Ca2LaFeO6 (R-3), neutral Ca-on-La antisite, 40-atom cell by HSE (remark: not the ground state) => calculated largest gap near EF 1.509 eV, calculated energy gap between occupied and unoccupied states 0.000 eV, total spin magnetic moment of the cell 13 μB, largest local spin magnetic moment μ_spin 2.900 μB
Al5As5InP (P3m1), neutral As self-interstitial (As_i), 48 atoms per supercell by HSE => calculated largest gap near EF 0.264 eV, calculated energy gap between occupied and unoccupied states 0.000 eV
ordered In0.25Al0.75Sb (I-42m), neutral In antisite on the Al site (In_Al) (site 2 of 2), 32 atoms per supercell by CAM-B3LYP => calculated largest gap near EF 3.859 eV, calculated energy gap between occupied and unoccupied states 3.859 eV
Ba2BrF2I (P4mm), neutral Br antisite on the I site (Br_I), 24 atoms per supercell by r2SCAN+rVV10 => calculated largest gap near EF 4.894 eV, calculated energy gap between occupied and unoccupied states 4.894 eV